Computed values

[PBEsol on HSE06 geometries] alpha-aluminum oxide (space group R-3c), complex of substitutional C on the O site and substitutional Ge on the Al site, charge +1, spin 1, about C1 symmetry, nucleus: Al with 5 O at 1.82 to 2.04 Å and 1 C at 2.11 Å, 2.11 Å from the atom with the most spin: ²⁷Al nuclear quadrupole coupling constant (NQCC) = -4.23 MHz, Voronoi spin population of the atom = 0.039 electrons
[HSE06] wurtzite aluminum nitride (space group P6_3mc), complex of substitutional Ge on the Al site and substitutional Li on the Al site, charge 0, spin 1/2, about Cs symmetry, nucleus: Al with 4 N at 1.89 to 1.90 Å, 2.82 Å from the atom with the most spin: ²⁷Al nuclear quadrupole coupling constant (NQCC) = 1.70 MHz, η_EFG = 0.02, Voronoi spin population of the atom = -0.003 electrons, s-projected spin magnetization within the atom's PAW sphere = 0.001 electrons, integrated p spin density inside the atomic PAW sphere = -0.002 electrons, integrated d spin density inside the atomic PAW sphere = -0.001 electrons